[hybrid DFT (HSE06)] B4 ZnO, diffusion of Zn-site Be via Zn vacancies, path: the lowest for long-range travel, charge -2 (remark: a rival form or path lies close; not checked against measurements): migration volume (positive if pressure raises the barrier) = 8.4 Å³, slope of the migration barrier with tensile biaxial strain in the (001) plane = -111 meV/%, slope of the migration barrier with tensile strain under uniaxial stress along [100] (minimum over orientations) = -48 meV/%, slope of the migration barrier with tensile strain under uniaxial stress along [100] (maximum over orientations) = -23 meV/%
[TASK] N replacing O near the interface of an amorphous HfO₂ layer on amorphous In₂O₃, 2.3 Å into the a-In₂O₃ from interface 1 (remark: one site in one model; the glass itself may hold the carrier; includes a wider rearrangement of the stack; the same calculation in HSE06 missed its lab check): transition level above valence band of amorphous In2O3 (+5/+4) = 1.08 eV, transition level above valence band of amorphous In2O3 (+4/+2) = 1.17 eV, transition level above valence band of amorphous In2O3 (+2/-1) = 1.26 eV
[HSE06-D3//r²SCAN+rVV10] HNMe2 adsorbed on bare diamond(100), with symmetric dimers (2×1), adsorbed as the whole molecule, 0.99 per square nanometre (remark: the same calculation in r2SCAN+rVV10 missed its lab check; electrons probably enter the slab's conduction band, so it's sensitive to the cell and method): adsorption energy (negative if bound) = -0.96 eV
[DFT (r2SCAN)] bromine solute at the Σ5 (210)[001] coincidence-site-lattice symmetric tilt boundary in bcc molybdenum, most compressed Mo substitutional site, solute coverage 1/0.89 nm⁻² (remark: this method missed its lab check): segregation energy from a substitutional site in bulk Mo (negative if bound) = -0.68 eV